Calculated properties

According to HSE06, the H_i-S_O complex in m-hafnium dioxide (in its lowest form at each charge) (remark: not checked against measurements) has a transition level (3+/+) above Ev of 1.85 eV, a dε(+3/+1)/dP, referenced to the VBM of -14 meV/GPa and a linear pressure coefficient of E_CBM − ε(+3/+1) of 15 meV/GPa.

At the r2SCAN level, an O atom (bonded to 1 In, 1 Ga and 2 Zn; to 1 In, 1 Ga and 1 Zn without the defect; 3.36 Å from the defect) at interstitial H (charge -1; as H on metal; nearest metals Zn at 1.7 Å, Ga at 1.9 Å, Ga at 2.8 Å, In at 2.8 Å and Zn at 2.9 Å) in non-crystalline In–Ga–Zn oxide with [In]:[Ga]:[Zn] = 1:3:6 (remark: not checked against measurements; a learned potential made the glass; usually not the lowest form at this charge; without the cell's charged background, about 0.2 eV higher per unit of positive charge; with the core hole its sign may differ) shows an initial-state ΔBE(O 1s) vs. the O mean in the defect-free film of -0.22 eV and an initial-state O 1s core-level binding energy shift relative to the same atom in the defect-free structure of 0.14 eV.

At the r2SCAN level, an O atom (bonded to 1 Ga and 3 Zn; 3.14 Å from the defect) at an O vacancy (charge 0; the missing O was bonded to 4 Zn; nearest metals Zn at 1.6 Å, Zn at 1.7 Å, Zn at 1.9 Å, Zn at 2.4 Å and Zn at 3.1 Å) in amorphous gallium-zinc oxide (1:5 Ga:Zn) (remark: such values missed their lab check; a learned potential made the glass) shows an electric quadrupole coupling constant C_Q of the O-17 nucleus of 2.62 MHz and an electric-field-gradient (EFG) asymmetry η of 0.65.

According to r2SCAN, the F_i-P_N complex in wurtzite gallium(III) nitride (charge -1, Cs symmetry, local vibrational mode: the 5th highest of 9, mostly of atoms other than the defect's F, in a phonon gap) (remark: the structure may be metastable in r2SCAN) has a fraction of the mode's kinetic energy on a P atom 2.37 Å from the defect's F atom of 0.70, a fractional contribution of a nearby gallium atom to the kinetic energy of the mode (greater of 2 such contributions) of 0.17, a fraction of the mode's kinetic energy on a Ga atom 2.12 Å from the defect's F atom of 0.03 and a fraction of the mode's kinetic energy on a nearby Ga atom (smaller contribution of 2 such atoms) of 0.03.

According to RPBE//rev-vdW-DF2, MoOI3 adsorbed on the (110) facet of tetragonal-phase MoSi2 terminated by molybdenum and silicon (remark: the same calculation in rev-vdW-DF2 missed its lab check on binding energies) has a harmonic Gibbs free energy of adsorption at 10 Pa and 200 °C of -1.79 eV, a harmonic Gibbs free energy of adsorption at 10 Pa and 300 °C of -1.47 eV and a harmonic Gibbs free energy of adsorption at 10 Pa and 400 °C of -1.16 eV.

According to HSE06 ΔSCF on r2SCAN geometries, the Y_Al-Mg_Al complex in alpha-aluminium oxide (charge -1, atom: O with 2 Al at 1.79 to 1.87 Å, 1 Mg at 1.97 Å and 1 Y at 2.23 Å, 2.0 Å from the defect) (remark: such values missed their lab check) has an O 1s XPS chemical shift relative to the defect-free host of -1.27 eV.

According to r2SCAN, a Ga atom (bonded to 4 O; 1.78 Å from the defect) at an O vacancy with one H 3.4 Å away (charge +1; as H on metal; the missing O was bonded to 1 In and 3 Ga; the metals nearest to the vacant site are Ga at 1.8 Å, Ga at 2.0 Å, Ga at 2.2 Å, In at 2.7 Å and Ga at 3.3 Å) in amorphous indium-gallium oxide (1:2 In:Ga) (remark: such values missed their lab check; a learned potential made the glass) has a C_Q(⁷¹Ga) of 29.2 MHz and an electric-field-gradient (EFG) asymmetry η of 0.88.

At the r2SCAN level, iridium monosilicide (space group Pnma, #62) (MnP-type structure, axes b < a < c, in tension along [001], other stresses relaxed) shows an E_strain at tensile strain ε = 15% of 176.7 meV/atom, an E_strain at tensile strain ε = 17.5% of 228.7 meV/atom, an E_strain at tensile strain ε = 18.8% of 254.5 meV/atom and an E_strain at tensile strain ε = 20% of 277.7 meV/atom.

According to rev-vdW-DF2, SiH4* → SiH3* + H* on Rh(111) with 2.5 nm⁻² of preadsorbed N,N'-dimethylacetamidinate (1.57 nm² cell, Me-amd: N,N'-dimethylacetamidinate) (remark: this method missed its lab check on clean surfaces' barriers; the path may rise further; only an estimate, as no saddle converged) has a saddle-point energy with respect to the gaseous reactant of -0.05 eV.

According to r2SCAN+rVV10, one H atom on free-standing graphene with a six-atom hole (one ring) whose 6 rim atoms each carry one H (remark: not checked against measurements; roughly relaxed, and needn't be a minimum or a saddle) has a ΔE vs free atom at the neck of the widest channel of 0.06 eV.

According to transition-state theory with Eckart tunneling on PW6B95-D3(BJ)//ωB97X-D3(BJ), the oxidative addition Ni(CO)3(g) + HF(g) → NiHF(CO)3(g) (remark: the same calculation in ωB97M-V missed its lab check on rates; may be far slower at low pressure) has a log₁₀ of the second-order rate constant (cm³ molecule⁻¹ s⁻¹) in the infinite-pressure limit at 100 °C of -35.4, a log₁₀ of the second-order rate constant (cm³ molecule⁻¹ s⁻¹) in the infinite-pressure limit at 200 °C of -30.5, a log₁₀ of the second-order rate constant (cm³ molecule⁻¹ s⁻¹) in the infinite-pressure limit at 300 °C of -27.3 and a log₁₀ of the second-order rate constant (cm³ molecule⁻¹ s⁻¹) in the infinite-pressure limit at 400 °C of -25.0.

According to PBE0-D3(BJ)/SMD//B3LYP-D4, H3PO4-assisted hydrolysis of the Ge-H bond in GeH(SiH3)2-H, a SiGe cluster model, in water (3 further explicit waters, etchant at 1 mol/L, direct path with no adduct) (remark: this method missed its lab check; ωB97M-V's barriers for Ge and SiGe are far above those from measured etch rates) has a largest free energy barrier at 25 °C measured from the reactants or any preceding minimum of 146.4 kJ mol⁻¹ and a log10 of the pseudo-first-order Eyring rate constant per bond in s⁻¹ at 25 °C and 1 mol/L etchant of -12.9.

According to r2SCAN+rVV10, a gain peak (mostly the antisymmetric deformation of CH3 bonded to Si) in the infrared difference spectrum (after less before, reacting groups only, field normal to the surface, 20 cm-1 line width) of the step O-H* + SiMe3(OEt) → O-SiMe2(OEt)* + CH4 on a-SiO2 with 4.1 surface OH sites per nm² (1.5 nm² cell) (remark: not checked against measurements; one small patch, and a learned potential made the glass; the product may have lower forms) has a gain in integrated IR intensity per cell, taken as that of one line of matching height of 5.4 km/mol.

At the harmonic transition-state theory on RPBE//rev-vdW-DF2 level, the surface reaction Mo(NH)(CO)4(ads) → Mo(NH)(CO)3(ads) + CO(ads) on Mo/N-terminated β-Mo2N(001) (remark: an earlier saddle may be higher) shows a lg(k_fwd/s⁻¹) at 200 °C of 9.3, a lg(k_fwd/s⁻¹) at 300 °C of 9.8, a lg(k_fwd/s⁻¹) at 400 °C of 10.2 and a log10 kb (s⁻¹ per site, unit coverages) at 300 °C of 7.9.

According to scalar-relativistic LDA, an isolated pair of neutral Ta and Hg atoms (lowest electronic state found, head-on collision, by centre-of-mass energy) (remark: not checked against measurements; lacks spin-orbit coupling, which matters here) has a distance of closest approach at 1 eV of 2.177 Å, a distance of closest approach at 3 eV of 2.027 Å, a distance of closest approach at 10 eV of 1.789 Å, a distance of closest approach at 30 eV of 1.536 Å and a distance of closest approach at 100 eV of 1.254 Å.

According to r2SCAN+rVV10//rev-vdW-DF2, the balanced reaction WO2Cl2(g) + 3 H2(g) ⟶ W(s) + 2 H2O(g) + 2 HCl(g) (remark: this method missed its lab check, putting depositions too far uphill) has a reaction energy (electronic) of 0.56 eV, a ΔG_rxn (200 °C, each gas at 1 bar) of 0.78 eV, a ΔG_rxn (300 °C, each gas at 1 bar) of 0.75 eV and a ΔG_rxn (400 °C, each gas at 1 bar) of 0.72 eV.